BaGeN2 (Pbca) by DFT (r2SCAN) → electronic permittivity by r2SCAN 5.85
Fe4CoAl2 (R-3m) by DFT (r2SCAN) → volume 12 Å³/atom
V6SiC4 (Cmcm) by DFT (r2SCAN) → formation energy -0.6 eV/atom
TiV3O9 (C2/m) by r²SCAN+U → bulk modulus 151 GPa
Rb2TeS (Pnma) by r²SCAN+rVV10 → volume 36 Å³/atom
ScMn2Ga5 (I4/mmm), (114) face by RPBE → adsorption energy of H by RPBE -0.26 eV, adsorption energy of OH by RPBE -0.95 eV, adsorption energy of H less that of OH by RPBE 0.69 eV
Cu3Mo2O9 (Pnma) by r²SCAN+U → magnetic moment 0.0 μB/atom
ScVO4 (Cmcm), (011) face by RPBE → adsorption energy of H by RPBE 0.30 eV
Ho6CoTe2 (Amm2) by DFT (r2SCAN) → formation energy -0.7 eV/atom
SrEuMnO4 (I4mm) by r²SCANh (remark: the magnetic order is undecided) → largest atomic moment 6.34 μB, magnetisation 0.39 T, lead of parallel spins over the best other order 0.0 meV per magnetic atom
orthorhombic MgSiN2 (Pna21), gap: HSE06 by the Bethe-Salpeter equation (on r²SCAN's bands, from HSE06's gap) → photon energy of the first bright exciton (counted from HSE06's gap) 5.79 eV
Ga2Se5 (C2/m) by r²SCAN+rVV10 → volume 25 Å³/atom